DFT results

r²SCAN+rVV10 run on SiH2I2 on an isolated monolayer of WSe2, non-dissociative adsorption, θ = 0.66 nm⁻² finished: adsorbate net charge from Bader analysis = 0.02 e, vacuum energy level shift on adsorption = -0.08 eV
rev-vdW-DF2 run on (CH3)2NNH2* on F-precovered Rh(111), 9.9 F nm⁻², lateral cell area: 1.01 nm² finished: q_ads (Bader) = 0.98 e, ΔΦ_ads = -2.06 eV, largest harmonic frequency of the adsorbed species = 3060 1/cm
r²SCAN+rVV10 run on Ti(NMe2)4 adsorbed on bare rutile TiO2(110), non-dissociative adsorption, θ = 0.87 nm⁻² (remark: partly dissociated, with a bond stretched by over 18%; at best metastable, as a reacted form is lower in r2SCAN+rVV10) finished: adsorbate net charge from Bader analysis = 0.27 e, vacuum energy level shift on adsorption = -1.09 eV
rev-vdW-DF2 run on Pt(CH3)3Cp adsorbed on Si-terminated PtSi(011) (axes b < a < c) precovered with 3.8 N(CH3)2 per nm², lateral cell area: 1.58 nm² finished: q_ads (Bader) = -0.01 e, ΔΦ_ads = 0.13 eV, largest harmonic frequency of the adsorbed species = 3160 1/cm
rev-vdW-DF2 run on C adatom on the Ru(0001) surface with an initial C areal density of 3.9 nm⁻², lateral cell area: 1.02 nm² (remark: the layer rearranges into a higher form than its reference, and a lower one may exist; the search may have missed a lower arrangement of the layer) finished: q_ads (Bader) = -0.56 e, ΔΦ_ads = 0.09 eV, largest harmonic frequency of the adsorbed species = 616 1/cm
rev-vdW-DF2 run on MoOF4* on O-precovered Mo(110), 10.7 O nm⁻², lateral cell area: 1.12 nm² (remark: the layer rearranges into a higher form than its reference, and a lower one may exist; an adsorbed state may be short-lived; the layer has a lower arrangement that the search missed) finished: q_ads (Bader) = -1.32 e, ΔΦ_ads = 0.55 eV, largest harmonic frequency of the adsorbed species = 654 1/cm
rev-vdW-DF2 run on IrCl3 on NH-precovered Ir(111) (7.8 NH/nm²), lateral cell area: 1.03 nm² (remark: the layer rearranges into a higher form than its reference, and a lower one may exist; an adsorbed state may be short-lived; the layer has a lower arrangement that the search missed) finished: q_ads (Bader) = -0.90 e, ΔΦ_ads = 2.19 eV, largest harmonic frequency of the adsorbed species = 271 1/cm
rev-vdW-DF2 run on SiH2CH3 adsorbed on Co/Si-terminated CoSi(100) precovered with 1.3 iPr-amd per nm², 1.56 nm² cell, iPr-amd: N,N'-diisopropylacetamidinate finished: q_ads (Bader) = 0.00 e, ΔΦ_ads = -0.03 eV, largest harmonic frequency of the adsorbed species = 3016 1/cm
r²SCAN+rVV10 run on adsorbed pyridine on a clean InAs(110) surface, non-dissociative adsorption, θ = 0.64 nm⁻² finished: adsorbate net charge from Bader analysis = 0.06 e, vacuum energy level shift on adsorption = -0.82 eV
rev-vdW-DF2 run on Ni(dmap)2 adsorbed on Al/Ni-terminated NiAl(110) precovered with 7.3 CH3 per nm², 1.64 nm² cell, dmap: 1-dimethylamino-2-propoxide finished: q_ads (Bader) = 0.18 e, ΔΦ_ads = -0.60 eV, largest harmonic frequency of the adsorbed species = 3062 1/cm
r²SCAN+rVV10 run on HNMe2 adsorbed on graphite(0001), non-dissociative adsorption, θ = 0.77 nm⁻² finished: adsorbate net charge from Bader analysis = 0.01 e, change in work function on adsorption (ΔΦ) = -0.29 eV
rev-vdW-DF2 run on SiH4 on Si-terminated IrSi(011) (cell axes b < a < c) pre-covered with 5.1 F/nm², lateral cell area: 1.57 nm² (remark: an adsorbed state may be short-lived; it may split as it lands) finished: q_ads (Bader) = 0.18 e, ΔΦ_ads = -0.45 eV, largest harmonic frequency of the adsorbed species = 2240 1/cm
rev-vdW-DF2 run on Si2Cl6 on Si-terminated TaSi2(10-12) with a preadsorbed CH3O density of 6.5 × 10¹⁴ cm⁻², lateral cell area: 1.53 nm² finished: q_ads (Bader) = 0.00 e, ΔΦ_ads = 0.07 eV, largest harmonic frequency of the adsorbed species = 594 1/cm
rev-vdW-DF2 run on cyclo[C(CHCH2)CHCHCHCH] on Ni/Si-terminated NiSi(010) (b < a < c) finished: q_ads (Bader) = -1.76 e, work-function difference between the surface with and without the adsorbate, one adsorbate per 1.16 nm² = -0.86 eV, largest harmonic frequency of the adsorbed species = 3125 1/cm
rev-vdW-DF2 run on COOH adsorbed on Al-terminated D023-ZrAl3(110) finished: q_ads (Bader) = -1.01 e, work-function difference between the surface with and without the adsorbate, one adsorbate per 1.47 nm² = -0.29 eV, largest harmonic frequency of the adsorbed species = 3475 1/cm
r²SCAN+rVV10 run on dicobalt hexacarbonyl tert-butylacetylene adsorbed on hydroxylated β-Ga2O3(010), with 5.8 terminal OH and 5.8 bridging OH per nm², coverage 0.73 per nm², intact finished: adsorbate net charge from Bader analysis = -0.02 e, vacuum energy level shift on adsorption = 0.01 eV